When a nitrogen dopant on an oxygen site complexed with a nitrogen dopant on an oxygen site in α-quartz GeO2 in P3_121 (charge +1, C1 symmetry, local vibrational mode: the highest of 5, mainly a stretch of N-N) is calculated with RPBE at r2SCAN's lattice (remark: its lab check passed, but had no case like this), the harmonic vibrational frequency is 1134 cm⁻¹.

We ran optB88-vdW//rev-vdW-DF2 on the reaction Rh(cyclo[CCHCHCHCH])(CH2CHCHCH2)* → Rh(CH2CHCHCH2)* + cyclo[CCHCHCHCH]* on Rh(100) (remark: this method puts whole depositions too far uphill; an adsorbate's ring lies on the surface, and has nearly left its metal) and found that its energy of reaction with all species adsorbed separately is 0.68 eV.

When a Ga atom (bonded to 4 O; 3.69 Å from the defect) at interstitial H (charge +1; as a hydroxyl; nearest metals Ga at 2.4 Å, Ga at 2.5 Å, In at 2.5 Å, Ga at 2.7 Å and Ga at 3.3 Å) in amorphous In-Ga oxide (In:Ga = 1:5) is calculated with r2SCAN (remark: such values missed their lab check; a learned potential made the glass), the ⁷¹Ga C_Q is 11.7 MHz and the quadrupolar asymmetry is 0.70.

When (Sr, W)-codoped t-Hf0.5Zr0.5O2 (P42/nmc) with dopants on 6.25% and 6.25% of cation sites, respectively (0 GPa, Hf14Zr14Sr2W2O64 quasirandom supercell, single configuration) is calculated with r2SCAN+rVV10 (remark: this method missed its lab check; the tetragonal cell is distorted, and is tetragonal only on average; functionals disagree widely), the orientationally averaged static dielectric constant, clamped cell is 41.5, the minimum principal static dielectric constant (clamped, constant strain) is 21.6, the intermediate principal static κ at fixed strain is 45.8 and the largest principal static εr at constant strain is 57.1.

When a palladium dopant on a silicon site in MoSi2 in I4/mmm is calculated with RPBE on r2SCAN geometries (remark: not checked against measurements; may not be converged with the cell's size), the dissolution energy of Pd with elemental bulk Pd and Si as reference states is 2.01 eV.

We ran HSE06 on r2SCAN geometries on Si3Ge (P-4m2) with V on 2.08% of the Si sites (7.5×10²⁰ cm⁻³) (ordered alloy, periodic array of neutral dopants, site beside 2 Si and 2 Ge, at the undoped r2SCAN lattice, site symmetry mm2, no spin-orbit coupling) (remark: not checked against measurements; another form is close in energy, and other methods may prefer it) and found that its undoped-host energy of the Γ–Z conduction valley 0.33 of the way from Γ toward Z, measured from the CBM is 0.179 eV and its change on doping in the energy of the conduction valley at 0.33 of the way from Γ to Z relative to the band edge is -0.027 eV.

We ran rev-vdW-DF2 on the reaction Ru(EtCp)2* → Ru(cyclo[C(CHCH3)CHCHCHCH])(EtCp)* + H* on Al-terminated RuAl(100) precovered with 1.9 CH3CH(CH2)CH3 per nm² (1.61 nm² cell) and found that its C-H separation at the saddle point for the dissociating bond is 1.55 Å, its rigid-slab imaginary frequency at the first-order saddle point, given as a positive number is 1288 cm⁻¹, its Q_ads^TS (Bader, net) is -0.68 e and its ZPVE correction to the forward barrier height is -0.18 eV.

We ran r2SCAN on an O atom (bonded to 1 In and 3 Zn; 3.10 Å from the defect) at an O vacancy (charge 0; the missing O was bonded to 1 In and 3 Zn; nearest metals Zn at 1.7 Å, Zn at 1.8 Å, In at 2.2 Å, Zn at 2.7 Å and In at 3.0 Å) in a-In-Zn-O (cation ratio In:Zn = 1:2) (remark: not checked against measurements; a learned potential made the glass; it may ionize in a larger cell; includes a lasting rearrangement of the glass; with the core hole its sign may differ) and found that its initial-state O 1s core-level binding energy shift relative to the O average in the defect-free film is 0.25 eV and its O 1s binding energy shift without final-state effects, relative to the same atom in the absence of the defect is -0.14 eV.